At the ωB97M-V//ωB97X-D3(BJ) level, the electron-attachment-induced fragmentation of vapor-phase FeCl(CO)3 into Fe(CO)3⁻ and neutral Cl (remark: not checked against measurements; a ground state's spin is unsure) shows a thermochemical threshold Eth(0 K) of 2.30 eV.

According to CCSD(T)//ωB97X-D3(BJ), the gas-phase ion-pair formation e⁻ + Ga(NH2)2 → Ga(NH2)⁺ + NH2⁻ + e⁻ (remark: not checked against measurements) has a thermochemical threshold Eth(0 K) of 9.50 eV.

At the B2GP-PLYP-D3(BJ)//ωB97X-D3(BJ) level, the gas-phase dissociative electron attachment e⁻ + BH2(OMe) → BH(OMe) + H⁻ (remark: not checked against measurements) shows a thermochemical threshold Eth(0 K) of 3.85 eV.

According to r²SCAN-D4//ωB97X-D3(BJ), dissociative electron ionisation of an isolated TeO2F2 molecule giving neutral TeO2F, F⁺ and 2 outgoing electrons (remark: not checked against measurements) has a thermochemical threshold Eth(0 K) of 20.92 eV.

According to PBE0-D3(BJ)//ωB97X-D3(BJ), the gas-phase dissociative electron attachment e⁻ + SH(OMe) → SH + OCH3⁻ (remark: not checked against measurements) has a thermochemical threshold Eth(0 K) of 1.02 eV.

At the r²SCAN-D4//ωB97X-D3(BJ) level, the gas-phase EI fragmentation SnH2(NH3) + e⁻ → [SnH(NH3)]⁺ + H + 2e⁻ (remark: not checked against measurements) shows a thermochemical threshold Eth(0 K) of 8.92 eV.

According to ωB97M-V//ωB97X-D3(BJ), the gas-phase reaction e + BiF → F⁺ + Bi + 2e (remark: not checked against measurements) has a thermochemical threshold Eth(0 K) of 21.39 eV.

At the ωB97M-V//ωB97X-D3(BJ) level, dissociative electron ionisation of an isolated MoCl5(NCO) molecule giving neutral MoCl4(NCO), Cl⁺ and 2 outgoing electrons (remark: not checked against measurements; far from the other functionals) shows a thermochemical threshold Eth(0 K) of 14.00 eV.

According to B2GP-PLYP-D3(BJ)//ωB97X-D3(BJ), dissociative electron ionisation of an isolated SbCl2(NCO) molecule into SbCl2⁺, neutral NCO and 2 outgoing electrons (remark: not checked against measurements) has a thermochemical threshold Eth(0 K) of 11.75 eV.

According to CCSD(T)//ωB97X-D3(BJ), dissociative electron ionisation of an isolated SnH2Cl2 molecule giving neutral SnH2Cl, Cl⁺ and 2 outgoing electrons (remark: not checked against measurements) has a thermochemical threshold Eth(0 K) of 16.80 eV.

According to r²SCAN-D4//ωB97X-D3(BJ), the gas-phase dissociative ionization e⁻ + AsMe2(NHMe) → AsMe(NHMe) + CH3⁺ + 2 e⁻ (remark: not checked against measurements) has a thermochemical threshold Eth(0 K) of 12.50 eV.

At the CCSD(T)//ωB97X-D3(BJ) level, the gas-phase dissociative electron attachment e⁻ + Ta(NtBu)H2 → TaH2⁻ + NtBu (remark: not checked against measurements; a ground state's spin is unsure) shows a thermochemical threshold Eth(0 K) of 5.54 eV.

According to B2GP-PLYP-D3(BJ)//ωB97X-D3(BJ), the gas-phase dissociative electron attachment e⁻ + WF5(NH2) → WF4(NH2) + F⁻ (remark: not checked against measurements) has a thermochemical threshold Eth(0 K) of 1.06 eV.

At the CCSD(T)//ωB97X-D3(BJ) level, the gas-phase dissociative ionization e⁻ + SiMe2Et → SiMeEt⁺ + CH3 + 2 e⁻ (remark: not checked against measurements) shows a thermochemical threshold Eth(0 K) of 10.37 eV.

At the r²SCAN-D4//ωB97X-D3(BJ) level, the gas-phase dissociative ionization e⁻ + Mo(CO)3(CNMe) → Mo(CO)2(CNMe)⁺ + CO + 2 e⁻ (CNMe: methyl isocyanide) (remark: not checked against measurements; a ground state's spin is unsure) shows a thermochemical threshold Eth(0 K) of 9.04 eV.

According to r²SCAN-D4//ωB97X-D3(BJ), the gas-phase dissociative ionization e⁻ + Mo(NtBu)2(OH) → Mo(NtBu)2⁺ + OH + 2 e⁻ (remark: not checked against measurements) has a thermochemical threshold Eth(0 K) of 10.91 eV.